First-principles data

Task: estimate the r2SCAN+rVV10 result for MoW3Se4S4 [P3m1].
Answer: electron density of states mass 1.2 m_e, effective density of conduction states at 300 K 3.5e+19 per cm³, distance to the next conduction band 0.32 eV, hole mass 0.98 m_e, hole density of states mass 0.92 m_e and effective density of valence states at 300 K 2.2e+19 per cm³